Relaxed structures from a DFT study of these cases:
- an O vacancy with added N near the interface of amorphous HfO2 on amorphous Al2O3
- an O vacancy near the interface of amorphous HfO2 on amorphous Al2O3

They can include metastable forms and reference structures, such as a clean host or a free molecule. Learned potentials proposed many of the starting structures, and made any amorphous part.

A periodic cell (Al52Hf40NO157, charge +5), relaxed in r2SCAN:
250
Lattice="11 0 0 0 11 0 0 0 23.3476" pbc="T T T"
Al 3.518 7.136 0.004
O 0.761 4.527 0.165
Hf 0.053 6.551 0.304
Hf 1.204 9.526 0.311
O 2.453 0.166 0.529
Hf 4.688 2.241 0.457
O 3.872 5.425 0.538
O 9.665 3.102 0.559
O 6.951 7.208 0.617
Hf 8.158 1.852 0.787
Hf 7.969 8.894 1.041
O 9.823 8.055 1.145
Hf 4.469 10.002 1.079
O 8.515 10.942 1.375
O 1.403 7.733 1.497
O 4.331 7.791 1.464
O 0.976 1.913 1.647
O 7.523 4.968 1.557
Hf 5.479 5.757 1.814
O 6.255 9.756 1.874
O 4.417 1.034 2.034
O 5.1 3.68 1.966
O 10.259 5.584 2.046
Hf 0.095 3.707 2.134
O 0.691 10.082 2.244
O 7.096 1.738 2.599
Hf 2.285 0.682 2.716
O 3.311 9.834 2.8
O 1.753 4.353 2.947
Hf 10.756 8.381 2.96
O 8.506 9.066 3.117
Hf 8.558 5.266 3.291
Hf 2.971 7.881 3.254
Hf 7.419 10.856 3.311
O 6.702 6.502 3.422
O 9.595 3.449 3.524
O 4.079 6.2 3.462
Hf 5.334 2.488 3.626
O 1.2 7.251 3.952
O 3.456 1.775 4.095
O 9.561 7.014 4.077
O 7.117 3.927 4.245
O 9.015 0.512 4.396
O 1.263 0.833 4.421
Hf 2.726 4.877 4.519
O 4.593 4.063 4.58
Hf 7.666 7.95 4.689
O 6.434 9.693 4.7
O 10.818 9.134 4.892
Hf 8.443 2.45 4.97
O 6.52 1.477 5.13
Hf 5.902 5.537 5.233
O 3.37 8.144 5.296
Hf 10.762 0.053 5.393
O 7.997 5.939 5.434
O 1.898 3.452 5.651
Hf 10.877 7.159 5.815
O 5.983 7.487 5.872
Hf 2.648 1.526 5.99
O 10.365 5.067 6.048
O 1.6 5.956 6.003
O 4.213 0.105 6.102
O 10.316 1.967 6.079
Hf 4.901 9.224 6.054
O 8.668 8.526 6.286
O 4.098 5.553 6.461
O 4.35 2.555 6.696
O 8.331 3.196 6.827
O 1.511 10.976 6.795
O 6.522 4.911 7.101
Hf 5.739 1.108 7.17
Hf 0.915 4.278 7.226
Hf 8.635 5.156 7.179
Hf 2.875 7.041 7.2
O 1.148 8.2 7.201
O 10.044 10.593 7.384
O 7.854 0.808 7.462
Hf 8.109 9.821 7.603
O 6.088 10.012 7.623
Hf 4.889 4.107 7.811
O 9.985 6.854 7.784
O 1.615 2.44 7.871
Hf 9.57 1.814 7.957
O 3.888 8.616 7.961
Hf 0.789 9.895 8.251
O 10.177 3.931 8.452
O 2.232 5.465 8.494
O 6.109 2.581 8.67
O 4.24 0.7 8.857
O 8.156 5.833 9.155
O 3.702 3.131 9.271
O 4.86 5.662 9.318
O 0.033 0.859 9.37
O 8.671 9.288 9.436
Hf 4.356 9.734 9.64
Hf 2.112 1.636 9.669
Hf 9.671 7.366 9.676
O 2.122 10.449 9.709
O 8.83 2.158 9.858
O 0.367 8.458 9.917
O 5.99 8.383 10.02
Hf 6.49 6.434 10.239
Hf 9.179 4.091 10.319
Hf 3.218 4.748 10.259
Hf 5.241 1.926 10.405
O 1.584 3.681 10.565
O 5.845 10.898 10.656
O 10.312 5.867 10.908
Hf 7.381 9.662 11.052
Hf 10.131 1.049 11.226
O 3.487 1.392 11.222
O 7.435 4.447 11.156
O 8.166 7.56 11.232
O 3.421 8.88 11.195
O 4.765 3.811 11.361
Hf 1.482 9.198 11.459
O 1.101 1.522 11.723
O 8.233 0.408 11.755
O 10.158 3.123 11.793
O 3.404 5.968 12.025
O 10.835 10.24 12.071
Al 0.906 3.37 12.151
O 6.085 6.262 12.195
Al 6.145 4.261 12.34
Al 10.627 6.186 12.614
O 6.389 2.348 12.652
Al 2.628 1.333 12.768
O 0.871 7.55 12.818
Al 7.439 7.204 12.94
O 7.199 9.039 12.962
O 0.713 4.915 13.135
Al 8.061 1.513 13.221
N 3.424 5.862 13.248
O 2.036 10.525 13.261
O 2.16 2.998 13.422
O 8.954 6.114 13.401
O 9.853 1.022 13.548
O 4.133 0.799 13.653
O 4.186 5.024 13.79
Al 0.228 10.819 13.86
Al 2.108 7.102 13.995
Al 5.573 1.631 14.103
O 6.57 4.584 14.076
O 8.65 2.977 14.159
O 3.354 8.301 14.214
Al 8.327 4.661 14.304
Al 3.557 10.186 14.286
O 7.018 0.606 14.387
Al 6.948 9.852 14.509
Al 1.459 4.15 14.734
O 6.705 7.288 14.707
Al 10.19 2.231 14.921
O 5.252 9.638 14.914
O 0.814 1.271 14.961
Al 4.977 7.898 14.994
O 10.743 9.728 15.178
Al 5.374 4.454 15.329
O 1.883 5.929 15.271
O 10.754 3.944 15.386
O 5.187 2.697 15.515
O 8.141 9.255 15.654
O 8.36 5.309 15.935
Al 8.133 7.416 15.948
O 3.123 10.91 15.854
Al 2.144 1.425 16.096
O 2.343 3.286 16.061
O 9.931 7.171 16.143
O 9.515 1.304 16.258
Al 9.222 10.504 16.403
O 4.458 7.164 16.454
Al 10.99 8.565 16.511
Al 10.164 5.272 16.553
O 5.767 4.888 16.976
Al 2.097 6.289 17.009
O 1.582 8.011 17.186
Al 5.479 2.381 17.336
Al 4.137 10.486 17.267
O 7.197 2.912 17.455
Al 7.569 4.754 17.48
O 0.558 5.648 17.53
O 7.323 7.135 17.504
O 7.935 0.066 17.608
Al 8.49 1.734 17.607
O 10.292 9.784 17.631
O 5.316 0.709 17.69
O 2.46 1.572 17.803
Al 5.578 7.587 17.765
O 5.374 9.312 17.832
Al 2.479 3.414 17.878
O 9.452 4.411 17.99
O 3.095 5.242 17.997
O 2.782 10.139 18.332
O 4.314 3.202 18.454
Al 4.796 5.002 18.555
Al 6.657 10.377 18.599
Al 1.985 8.698 18.794
O 1.062 3.609 18.962
O 9.152 2.048 19.173
Al 0.045 5.119 19.184
O 7.535 5.187 19.208
O 5.247 6.628 19.168
Al 7.951 7.047 19.316
Al 10.591 10.428 19.268
Al 2.542 0.577 19.392
O 7.467 8.924 19.388
O 0.732 0.703 19.594
Al 8.733 3.836 19.645
O 9.676 6.903 19.552
O 0.544 9.023 19.726
O 2.957 7.954 20.023
O 6.63 0.43 20.124
Al 0.834 2.39 20.228
O 1.017 6.282 20.163
O 2.611 2.082 20.345
O 5.231 4.475 20.314
O 9.338 10.733 20.417
Al 8.206 1.254 20.531
Al 3.858 3.259 20.519
O 10.191 4.202 20.595
Al 10.903 7.612 20.565
O 3.666 10.704 20.624
O 7.694 2.992 20.793
Al 2.619 6.36 20.909
Al 5.743 6.128 20.971
O 7.233 7.1 21.016
Al 7.189 8.853 21.133
O 2.884 4.592 21.222
Al 3.919 8.937 21.183
Al 5.226 0.322 21.299
O 4.974 2.259 21.483
O 5.59 9.419 21.505
Al 6.321 3.493 21.659
O 4.337 6.99 21.716
O 0.43 2.447 21.958
Al 9.512 10.649 22.177
O 8.504 1.077 22.296
O 0.089 8.152 22.257
Al 10.364 3.892 22.41
O 6.437 5.114 22.358
O 8.321 9.334 22.422
O 2.001 6.453 22.638
O 9.457 5.571 22.734
O 0.105 10.973 22.837
O 3.144 8.935 22.878
Al 2.518 4.576 23.006
O 5.183 0.351 23.084
Al 1.343 1.55 23.256
O 6.598 2.731 23.296
O 2.827 2.805 23.276
Al 7.784 5.759 23.301

A periodic cell (Al52Hf40NO157, charge +4, net moment 1 μB), relaxed in r2SCAN:
250
Lattice="11 0 0 0 11 0 0 0 23.3476" pbc="T T T"
O 0.757 4.533 0.159
Hf 0.038 6.555 0.284
Hf 1.192 9.528 0.31
O 2.443 0.17 0.523
Hf 4.694 2.272 0.453
O 9.663 3.104 0.549
O 3.859 5.436 0.531
O 6.937 7.213 0.619
Hf 8.156 1.854 0.782
Hf 7.954 8.903 1.033
O 9.805 8.058 1.134
Hf 4.452 10.018 1.057
O 8.497 10.947 1.382
O 1.382 7.727 1.482
O 4.317 7.806 1.45
O 0.971 1.924 1.636
O 7.51 4.986 1.564
Hf 5.458 5.784 1.825
O 6.234 9.768 1.862
O 4.402 1.069 2.027
O 5.096 3.708 1.968
O 10.245 5.596 2.045
Hf 0.076 3.717 2.131
O 0.682 10.069 2.247
O 7.085 1.754 2.604
Hf 2.285 0.706 2.713
O 3.304 9.861 2.777
O 1.727 4.342 2.97
Hf 10.742 8.356 2.952
O 8.474 9.061 3.111
Hf 8.531 5.274 3.299
Hf 2.956 7.91 3.257
Hf 7.392 10.862 3.303
O 4.038 6.222 3.445
O 6.671 6.504 3.445
O 9.564 3.456 3.513
Hf 5.321 2.529 3.638
O 1.196 7.22 3.944
O 3.457 1.791 4.107
O 9.535 7.017 4.086
O 7.09 3.942 4.26
O 8.986 0.509 4.393
O 1.245 0.876 4.401
Hf 2.683 4.934 4.527
O 4.554 4.104 4.591
Hf 7.635 7.961 4.694
O 6.412 9.712 4.707
O 10.817 9.137 4.87
Hf 8.415 2.451 4.966
O 6.485 1.509 5.143
Hf 5.876 5.544 5.298
O 3.355 8.206 5.262
Hf 10.755 0.064 5.367
O 7.967 5.95 5.458
O 1.883 3.502 5.675
Hf 10.864 7.182 5.831
O 5.957 7.511 5.886
Hf 2.634 1.575 5.996
O 1.593 5.998 6.046
O 4.195 0.15 6.141
O 10.291 1.971 6.053
O 10.369 5.083 6.06
Hf 4.866 9.255 6.063
O 8.652 8.544 6.28
O 4.082 5.596 6.519
O 1.486 0.026 6.768
O 4.319 2.614 6.756
O 8.312 3.209 6.817
Hf 5.714 1.159 7.212
O 6.478 4.928 7.17
Hf 8.625 5.158 7.178
O 1.132 8.246 7.199
Hf 0.93 4.324 7.285
Hf 2.833 7.045 7.292
O 10.022 10.612 7.358
O 7.831 0.832 7.454
Hf 8.082 9.845 7.592
O 6.062 10.05 7.648
O 9.977 6.865 7.768
Hf 9.565 1.81 7.935
O 1.661 2.493 7.896
Hf 4.812 4.154 7.915
O 3.877 8.646 7.959
Hf 0.782 9.957 8.251
O 10.173 3.922 8.443
O 2.23 5.514 8.565
O 6.084 2.617 8.723
O 4.232 0.763 8.894
O 8.159 5.839 9.142
O 0.034 0.874 9.328
O 3.73 3.232 9.444
O 8.655 9.301 9.415
O 4.811 5.69 9.46
Hf 4.353 9.768 9.636
Hf 2.154 1.696 9.697
Hf 9.68 7.381 9.658
O 2.132 10.49 9.693
O 8.822 2.134 9.829
O 0.357 8.499 9.867
O 5.991 8.399 10.021
Hf 6.516 6.457 10.229
Hf 9.15 4.072 10.289
Hf 5.26 1.956 10.481
O 1.621 3.745 10.601
Hf 3.273 4.841 10.578
O 5.846 10.915 10.663
O 10.29 5.836 10.839
O 7.364 4.348 11.06
O 3.4 8.858 11.142
Hf 7.387 9.662 11.052
Hf 10.127 1.046 11.196
O 8.2 7.557 11.21
O 3.507 1.395 11.261
Hf 1.464 9.211 11.435
O 4.703 3.854 11.595
O 8.237 0.402 11.745
O 1.101 1.53 11.654
O 10.136 3.12 11.766
O 10.809 10.241 12.028
Al 0.876 3.374 12.139
O 6.175 6.221 12.167
Al 6.21 4.249 12.379
Al 10.594 6.162 12.54
O 3.287 6.01 12.648
O 0.792 7.543 12.644
O 6.392 2.295 12.662
Al 2.604 1.317 12.779
O 7.255 9.002 12.943
Al 7.479 7.177 12.953
O 0.696 4.929 13.079
Al 8.065 1.444 13.248
O 1.997 10.54 13.222
O 2.078 2.947 13.414
O 8.966 6.059 13.366
O 9.879 1.012 13.526
O 4.098 0.765 13.678
N 4.211 5.949 13.694
Al 2.103 6.966 13.692
Al 0.214 10.793 13.849
Al 5.568 1.548 14.112
O 6.647 4.546 14.081
O 8.658 2.916 14.176
O 3.136 8.301 14.161
Al 8.396 4.613 14.322
O 4.09 4.794 14.317
Al 3.501 10.108 14.271
O 6.993 0.49 14.366
Al 6.88 9.718 14.513
Al 1.526 4.169 14.69
O 6.731 7.259 14.693
Al 4.793 7.667 14.795
O 5.17 9.442 14.761
Al 10.228 2.209 14.918
O 0.817 1.209 14.984
O 1.886 5.952 15.126
O 10.694 9.704 15.147
O 10.778 3.94 15.334
Al 5.473 4.324 15.354
O 5.296 2.572 15.575
O 8.108 9.232 15.68
O 8.41 5.273 15.943
Al 8.127 7.4 15.941
O 3.14 10.869 15.852
O 2.343 3.244 16.031
Al 2.165 1.395 16.087
O 9.932 7.163 16.135
O 9.523 1.286 16.248
O 4.326 7.141 16.411
Al 9.215 10.479 16.386
Al 10.236 5.287 16.52
Al 0.014 8.549 16.474
Al 2.253 6.333 16.856
O 5.824 4.874 16.98
O 1.598 8.014 17.16
Al 4.129 10.449 17.269
Al 5.533 2.322 17.385
O 0.681 5.638 17.438
O 7.242 2.907 17.505
Al 7.607 4.769 17.487
O 7.303 7.109 17.485
O 7.949 0.064 17.619
Al 8.53 1.72 17.614
O 10.313 9.777 17.608
Al 5.531 7.545 17.667
O 5.324 0.655 17.754
O 2.509 1.558 17.792
Al 2.515 3.414 17.824
O 5.386 9.275 17.761
O 3.142 5.212 17.924
O 9.549 4.46 18.009
O 2.786 10.123 18.345
O 4.35 3.176 18.46
Al 4.822 4.983 18.526
Al 6.641 10.372 18.577
Al 1.981 8.674 18.771
O 1.118 3.591 18.933
Al 0.126 5.096 19.093
O 5.249 6.624 19.122
O 9.194 2.062 19.176
O 7.582 5.192 19.212
Al 10.606 10.426 19.244
Al 7.927 7.074 19.295
Al 2.553 0.577 19.383
O 7.441 8.939 19.381
O 9.645 6.993 19.537
O 0.74 0.711 19.571
Al 8.787 3.858 19.647
O 0.564 9.035 19.727
O 2.966 7.955 20.01
O 6.646 0.434 20.13
O 1.016 6.295 20.113
Al 0.846 2.396 20.217
O 5.248 4.48 20.296
O 2.62 2.071 20.359
O 9.354 10.738 20.401
Al 8.225 1.263 20.523
Al 3.868 3.258 20.492
Al 10.897 7.621 20.539
O 10.26 4.207 20.579
O 3.685 10.708 20.616
O 7.741 3.013 20.801
Al 5.735 6.136 20.949
Al 2.614 6.365 20.881
O 7.213 7.113 21.002
Al 7.18 8.864 21.123
O 2.891 4.597 21.2
Al 3.919 8.943 21.171
Al 5.237 0.335 21.296
O 4.991 2.273 21.47
O 5.587 9.428 21.531
Al 6.339 3.504 21.638
O 4.335 6.995 21.704
O 0.434 2.44 21.952
O 0.078 8.148 22.244
Al 9.514 10.642 22.157
O 8.507 1.07 22.294
O 6.431 5.122 22.346
Al 10.37 3.89 22.395
O 8.316 9.338 22.414
O 1.993 6.454 22.611
O 9.441 5.563 22.726
O 0.095 10.968 22.836
O 3.129 8.941 22.864
Al 2.515 4.585 22.985
O 5.179 0.38 23.084
Al 1.348 1.558 23.249
O 6.608 2.747 23.289
O 2.829 2.817 23.269
Al 7.769 5.762 23.299
Al 3.509 7.142 23.336

A periodic cell (Al52Hf40NO157, charge +5), relaxed in r2SCAN:
250
Lattice="11 0 0 0 11 0 0 0 23.3476" pbc="T T T"
O 0.763 4.529 0.161
Hf 0.045 6.551 0.286
Hf 1.197 9.523 0.309
O 2.448 0.164 0.53
Hf 4.691 2.259 0.455
O 9.668 3.101 0.55
O 3.861 5.431 0.534
O 6.946 7.21 0.616
Hf 8.159 1.854 0.788
Hf 7.963 8.896 1.031
O 9.818 8.059 1.133
Hf 4.456 10.011 1.065
O 8.501 10.945 1.385
O 1.395 7.724 1.488
O 4.32 7.796 1.457
O 0.975 1.919 1.638
O 7.515 4.977 1.558
Hf 5.467 5.774 1.813
O 6.241 9.757 1.861
O 4.41 1.056 2.033
O 5.095 3.699 1.97
O 10.249 5.592 2.043
Hf 0.081 3.711 2.129
O 0.688 10.068 2.249
O 7.096 1.75 2.619
Hf 2.279 0.69 2.714
O 3.31 9.846 2.792
O 1.735 4.344 2.961
Hf 10.748 8.359 2.952
O 8.485 9.058 3.111
Hf 8.538 5.27 3.29
Hf 2.961 7.894 3.253
Hf 7.398 10.852 3.294
O 6.681 6.506 3.43
O 9.569 3.451 3.512
O 4.061 6.212 3.463
Hf 5.317 2.512 3.631
O 1.196 7.223 3.949
O 3.449 1.776 4.106
O 9.541 7.013 4.084
O 7.089 3.941 4.249
O 8.978 0.507 4.403
O 1.235 0.865 4.403
Hf 2.688 4.914 4.524
O 4.553 4.078 4.596
Hf 7.64 7.957 4.69
O 6.416 9.71 4.707
O 10.81 9.133 4.878
Hf 8.411 2.451 4.959
O 6.478 1.515 5.16
Hf 5.87 5.543 5.257
O 3.35 8.178 5.282
Hf 10.744 0.059 5.369
O 7.966 5.946 5.446
O 1.876 3.485 5.669
Hf 10.858 7.168 5.818
O 5.957 7.503 5.878
Hf 2.626 1.558 5.988
O 1.581 5.978 6.038
O 4.19 0.135 6.136
O 10.288 1.966 6.066
O 10.353 5.069 6.054
Hf 4.871 9.244 6.054
O 8.647 8.532 6.288
O 4.077 5.586 6.494
O 1.481 0.011 6.773
O 4.304 2.593 6.753
O 8.306 3.2 6.82
O 6.474 4.91 7.131
Hf 5.711 1.147 7.188
Hf 8.609 5.155 7.168
O 1.125 8.228 7.196
Hf 0.912 4.308 7.262
Hf 2.838 7.046 7.252
O 10.012 10.601 7.37
O 7.822 0.821 7.47
Hf 8.071 9.833 7.595
O 6.052 10.036 7.647
O 9.973 6.848 7.772
Hf 9.549 1.81 7.938
O 1.632 2.476 7.893
Hf 4.82 4.149 7.87
O 3.868 8.636 7.958
Hf 0.767 9.931 8.234
O 10.158 3.925 8.448
O 2.243 5.492 8.55
O 6.07 2.606 8.717
O 4.212 0.741 8.901
O 8.123 5.849 9.132
O 0.018 0.871 9.347
O 3.703 3.208 9.395
O 4.816 5.677 9.423
O 8.624 9.279 9.428
Hf 9.648 7.375 9.646
Hf 4.338 9.738 9.633
Hf 2.111 1.671 9.685
O 2.11 10.473 9.699
O 8.808 2.146 9.845
O 0.329 8.491 9.867
O 5.966 8.379 10.04
Hf 9.154 4.08 10.287
Hf 6.491 6.433 10.252
Hf 5.229 1.919 10.446
Hf 3.233 4.793 10.457
O 1.574 3.726 10.573
O 5.822 10.898 10.672
O 10.279 5.849 10.842
O 7.374 4.423 11.079
O 3.382 8.826 11.143
Hf 7.362 9.646 11.063
Hf 10.11 1.049 11.206
O 8.146 7.525 11.233
O 3.473 1.414 11.254
Hf 1.45 9.23 11.404
O 4.692 3.881 11.556
O 1.075 1.537 11.684
O 8.22 0.391 11.751
O 10.119 3.135 11.785
O 10.802 10.242 12.034
Al 0.865 3.385 12.135
O 6.082 6.217 12.236
Al 6.215 4.193 12.363
Al 10.586 6.185 12.537
O 6.385 2.302 12.651
O 3.325 6.062 12.697
O 0.784 7.568 12.668
Al 2.588 1.336 12.782
Al 7.448 7.169 12.974
O 7.228 8.997 12.963
O 0.705 4.959 13.074
Al 8.065 1.444 13.248
O 2.003 10.535 13.219
O 2.095 2.992 13.402
O 8.967 6.081 13.379
O 9.864 0.995 13.536
N 4.208 5.981 13.642
O 4.09 0.792 13.675
Al 2.054 7.052 13.759
Al 0.216 10.79 13.843
Al 5.562 1.566 14.11
O 6.693 4.54 14.056
O 8.657 2.908 14.18
O 4.247 4.844 14.152
O 3.178 8.309 14.194
Al 8.447 4.611 14.319
Al 3.503 10.14 14.274
O 6.99 0.519 14.373
Al 6.896 9.757 14.521
Al 1.488 4.17 14.69
O 6.703 7.257 14.721
O 5.184 9.505 14.798
Al 10.219 2.2 14.915
Al 4.84 7.749 14.865
O 0.827 1.235 14.954
O 1.963 5.936 15.121
O 10.72 9.707 15.156
O 10.748 3.962 15.313
Al 5.581 4.348 15.37
O 5.292 2.616 15.555
O 8.121 9.236 15.672
O 8.402 5.287 15.94
O 3.132 10.883 15.852
O 2.341 3.266 16.02
Al 8.132 7.405 15.953
Al 2.162 1.408 16.083
O 9.94 7.168 16.138
O 9.541 1.287 16.261
O 4.348 7.147 16.43
Al 9.222 10.483 16.398
Al 10.225 5.3 16.529
Al 0.018 8.557 16.493
Al 2.256 6.33 16.878
O 5.842 4.906 16.989
O 1.606 8.012 17.161
Al 4.133 10.456 17.266
Al 5.532 2.328 17.376
O 0.685 5.633 17.424
O 7.242 2.917 17.477
Al 7.629 4.776 17.504
O 7.319 7.117 17.5
O 7.949 0.067 17.612
Al 8.527 1.725 17.614
O 10.313 9.778 17.618
O 5.332 0.662 17.726
Al 5.549 7.552 17.701
O 2.51 1.571 17.783
Al 2.523 3.421 17.827
O 5.389 9.281 17.773
O 3.153 5.218 17.931
O 9.543 4.467 18.005
O 2.786 10.132 18.337
O 4.362 3.184 18.445
Al 4.832 4.984 18.54
Al 6.65 10.374 18.584
Al 1.992 8.68 18.777
O 1.118 3.6 18.925
Al 0.13 5.106 19.098
O 5.258 6.622 19.14
O 9.181 2.072 19.176
O 7.588 5.191 19.226
Al 7.945 7.073 19.31
Al 10.613 10.433 19.254
Al 2.555 0.583 19.381
O 7.453 8.939 19.387
O 9.665 6.977 19.532
O 0.744 0.722 19.566
Al 8.793 3.86 19.663
O 0.571 9.039 19.728
O 2.979 7.959 20.009
O 6.646 0.444 20.123
O 1.035 6.302 20.102
Al 0.85 2.407 20.215
O 2.626 2.082 20.346
O 5.253 4.475 20.302
O 9.358 10.747 20.404
Al 8.226 1.266 20.531
Al 3.873 3.261 20.508
Al 10.912 7.621 20.541
O 10.274 4.207 20.577
O 3.685 10.712 20.615
O 7.753 3.018 20.823
Al 2.626 6.367 20.885
Al 5.743 6.134 20.962
O 7.226 7.11 21.011
Al 7.186 8.862 21.13
O 2.894 4.598 21.203
Al 3.924 8.948 21.175
Al 5.239 0.334 21.297
O 4.996 2.27 21.476
O 5.593 9.431 21.521
Al 6.344 3.5 21.653
O 4.34 6.993 21.71
O 0.439 2.438 21.951
O 0.087 8.146 22.244
Al 9.518 10.645 22.161
O 8.504 1.067 22.301
Al 10.377 3.887 22.398
O 6.431 5.12 22.356
O 8.325 9.336 22.415
O 1.995 6.453 22.612
O 9.45 5.56 22.722
O 0.102 10.968 22.838
O 3.136 8.939 22.868
Al 2.518 4.581 22.988
O 5.177 0.369 23.085
Al 1.349 1.552 23.25
O 6.606 2.74 23.3
O 2.831 2.81 23.265
Al 7.78 5.76 23.297
Al 3.51 7.139 23.34
